At the r²SCAN+rVV10 level, amorphous Hf74Ta26 oxide (remark: a learned potential made the glass) shows a gravimetric density of 9.204 g/cc, a modulus of elasticity of 142.379 GPa, an average cation coordination number of 6.417, an average distance between bonded atoms of 2.081 angstrom and an energy of formation ΔE_f of -3.535 eV/atom.
According to r²SCAN+rVV10, a-Hf0.67Al0.27Zr0.06O1.865 (remark: a learned potential made the glass) has a specific mass of 8.03 g/cc.
At the r²SCAN+rVV10 level, amorphous Zr48Ta25Si16Y11 oxide (remark: a learned potential made the glass) shows a gravimetric density of 5.701 g/cc, a modulus of elasticity of 106.563 GPa, an average cation coordination number of 5.949, an average distance between bonded atoms of 2.060 angstrom and an energy of formation ΔE_f of -3.393 eV/atom.
At the a learned potential level, a-Si0.81La0.19OxNy (N/(N+O) = 0.29) shows a specific mass of 3.407 g/cc, an atomic number density of 73.065 atoms/nm³ and an average cation coordination number of 4.553.
At the r²SCAN level, B20Co10Fe57W13 amorphous alloy (remark: a learned potential made the glass) shows a specific mass of 9.59 g/cc.
At the r²SCAN level, a-Mo58N33Ti9 (remark: a learned potential made the glass; some cells are partly ordered) shows a specific mass of 8.43 g/cc.
According to r²SCAN+rVV10, a-Sn0.52Zn0.48O1.52 (remark: a learned potential made the glass) has a gravimetric density of 6.190 g/cc, a modulus of elasticity of 115.657 GPa, an average cation coordination number of 5.164, an average distance between bonded atoms of 2.040 angstrom and an energy of formation ΔE_f of -1.691 eV/atom.
At the r²SCAN+rVV10 level, a-Al0.52Hf0.32Si0.16OxNy (N/(N+O) = 0.1) (remark: a learned potential made the glass) shows a gravimetric density of 5.467 g/cc, a modulus of elasticity of 137.536 GPa, an average cation coordination number of 4.973, an average distance between bonded atoms of 1.916 angstrom and an energy of formation ΔE_f of -3.110 eV/atom.
According to r²SCAN+rVV10, a-Zr0.42Hf0.26Si0.19La0.13O1.935 (remark: a learned potential made the glass) has a gravimetric density of 5.957 g/cc, a modulus of elasticity of 106.021 GPa, an average cation coordination number of 5.956, an average distance between bonded atoms of 2.122 angstrom and an energy of formation ΔE_f of -3.550 eV/atom.
According to r²SCAN+rVV10, a-Ge31Se63Te6 (remark: a learned potential made the glass) has a specific mass of 4.22 g/cc.
According to r²SCAN+rVV10, a-Ge41S30Se5Te24 (remark: a learned potential made the glass) has a gravimetric density of 4.316 g/cc, a modulus of elasticity of 24.815 GPa, an average CN of 2.797, an average distance between bonded atoms of 2.444 angstrom and an energy of formation ΔE_f of -0.111 eV/atom.
At the r²SCAN+rVV10 level, a-S57Sb43 (remark: a learned potential made the glass) shows a gravimetric density of 4.193 g/cc, a modulus of elasticity of 19.643 GPa, an average CN of 2.497, an average distance between bonded atoms of 2.521 angstrom and an energy of formation ΔE_f of -0.190 eV/atom.
At the r²SCAN+rVV10 level, a-Zr0.8Hf0.2O2 (remark: a learned potential made the glass) shows a gravimetric density of 6.236 g/cc, a modulus of elasticity of 139.371 GPa, an average cation coordination number of 6.429, an average distance between bonded atoms of 2.127 angstrom and an energy of formation ΔE_f of -3.670 eV/atom.
According to a learned potential, amorphous Si90Ti10 oxide has a specific mass of 2.229 g/cc, an atomic number density of 64.882 atoms/nm³ and an average cation coordination number of 4.015.
At the r²SCAN+rVV10 level, a-In0.53Sn0.47O1.735 (remark: a learned potential made the glass) shows a gravimetric density of 6.711 g/cc, a modulus of elasticity of 113.800 GPa, an average cation coordination number of 5.775, an average distance between bonded atoms of 2.117 angstrom and an energy of formation ΔE_f of -1.768 eV/atom.
At the r²SCAN+rVV10 level, amorphous Zn64Ga36 oxide (remark: a learned potential made the glass) shows a specific mass of 5.43 g/cc.